First-principles data

orthorhombic CaAg₄P₂ (Cmmm, #65)
functional: PBEsol
average volume per atom: 17.7 Å^3/atom

Fe2AlGe (I4/mmm)
functional: PBEsol
average volume per atom: 11.4 Å^3/atom

orthorhombic Pt₂Al (Pnma, #62), +1.5% equibiaxial strain in (100)
functional: r²SCAN
average volume per atom: 14.8 Å^3/atom

CaRhAs (P213)
functional: WC
average volume per atom: 21.4 Å^3/atom

tetragonal MgCoPb (P4/nmm, #129)
functional: r²SCAN
average volume per atom: 18.8 Å^3/atom

Pt2NiAgCu8 (P2/m)
functional: EAM (force field)
average volume per atom: 12.3 Å^3/atom

monoclinic Sn₃PbO₈ (Pm, #6)
functional: revTPSS
average volume per atom: 12.3 Å^3/atom

rhombohedral Sc₂YB₂N₅ (R3m, #160), pressurized to 1.5 GPa
functional: PBEsol
average volume per atom: 10.5 Å^3/atom